Calculated properties

Task: estimate the ωB97M-V/SMD//B3LYP-D4 result for the transition state in the aqueous cleavage of the Si-C bond of Si(OH)2-CH2 in the ring Si(OH)2CH2(SiH2CH2) (a cluster model of SiC or SiCO) by acid hydrolysis with H3O⁺ (3 further explicit waters, etchant at 1 mol/L, direct path with no adduct; at this point: Si-O forms, Si-C breaks and H transfer).
Answer: Si(central)–C(leaving) Wiberg index 0.48, IAO partial charge of the central Si 1.77 e and IAO charge q(C) of the leaving atom -1.13 e

Q: What does ωB97M-V/SMD//B3LYP-D4 give for the first transition state in the aqueous cleavage of the Si-C bond of Si(OH)2-CH2 in the ring Si(OH)2CH2(SiH2CH2)2 (a cluster model of SiC or SiCO) by HF2⁻ (3 further explicit waters, etchant at 1 mol/L, associative path; at this point: Si-F forms)?
A: The Si(central)–C(leaving) Wiberg index is 0.79, the IAO partial charge of the central Si is 1.69 e, the IAO charge q(C) of the leaving atom is -1.11 e and the Wiberg bond order of the Si–F bond being formed is 0.16.

Task: estimate the ωB97M-V/SMD//B3LYP-D4 result for the second transition state for breaking the Si-C bond between Si(OH)F$_{2}$ and CH$_{3}$ with H$_{3}$PO$_{4}$ in aqueous solution, in a cluster model of a low-k organosilicate (3 further explicit waters, etchant at 1 mol/L, associative path; at this point: Si-C breaks and 2 H transfers).
Answer: Si(central)–C(leaving) Wiberg index 0.47, IAO partial charge of the central Si 1.93 e and IAO charge q(C) of the leaving atom -0.88 e